- monoclinic K2Na2ThO4 in C2/m, monoclinic, substitutional Ca impurity at the K site, on 1 of 6 sublattice sites: HSE06 calculated width of the largest electronic gap close to EF 2.295 eV, calculated highest occupied to lowest unoccupied eigenvalue gap 0.336 eV, net spin magnetization integrated over the cell 1 Bohr magnetons, maximum atom-resolved spin moment 0.024 Bohr magnetons
- Ge7S2Se3Te2 in Cm: B3LYP+SOC calculated width of the largest electronic gap close to EF 0.847 eV, calculated highest occupied to lowest unoccupied eigenvalue gap 0.847 eV